Tungsten substituting for antimony in enargite-type Cu3SbS4 (1 out of 4) was studied in r2SCAN meta-GGA, where its density of states within about 0.4 eV of the Fermi level equals 0.279 states/eV per atom.